- hexagonal GaPdY (P-6m2, no. 187): r²SCAN unscreened plasma energy of free electrons 5.23 eV, least unscreened plasma energy over polarisations 4.95 eV, lowest plasmon 12.92 eV, plasmonic quality −ε1/ε2 at 633 nm 0.76, sunlight absorbed by an opaque piece 35 %, daylight through a 10 nm film 38 %
- monoclinic In2PdBa2 (C2/m, no. 12): r²SCAN width of hyperbolic range 0.00 eV, mean interband ε2 from 800 to 2500 nm 28
- hexagonal Sn3PdRh2Sc3 (P-62m, no. 189): r²SCAN permittivity at 633 nm (ε1) 7.7, permittivity at 633 nm (ε2) 22
- tetragonal PbCsBr3: r2SCAN+rVV10 bulk over shear modulus 2.77, longitudinal sound speed 2.61 km/s, transverse sound speed 1.29 km/s, mean sound speed 1.45 km/s, Debye temperature 126 K, minimum lattice thermal conductivity 0.25 W/(m K)